Calculated properties

Task: estimate the LAK on r²SCAN geometries result for a Zn atom (bonded to 5 O; to 4 O without the defect; 2.62 Å from the defect) at interstitial H (charge -1; as a hydroxyl; nearest metals Zn at 2.5 Å, Zn at 2.6 Å, In at 2.7 Å, In at 2.8 Å and In at 2.9 Å) in amorphous In-Zn oxide (In:Zn = 2:1) (remark: such values missed their lab check; a learned potential made the glass; metals trap two of the electrons, and in HSE06 such forms are almost never as stable as charge +1; includes a lasting rearrangement of the glass).
Answer: ⁶⁷Zn NMR quadrupolar coupling parameter C_Q -33.6 MHz

Q: What does r²SCAN with semicore states give for a Zn atom (bonded to 4 O at 1.88 to 2.12 Å) in amorphous In-Zn-O with In:Zn = 1:5 (undefected host, quenched structure no. 3) (remark: such values missed their lab check; a learned potential made the glass)?
A: The ⁶⁷Zn NMR quadrupolar coupling parameter C_Q is 40.7 MHz.